compound & symmetry & functional & remark & energy of mixing from Ga2NAs and Al2NAs in the P-4m2 structure [meV/atom] \\
\hline
AlGaNAs & Pmm2 & WC & doubtful: it includes the strain energy of another functional's geometry & -5.914 \\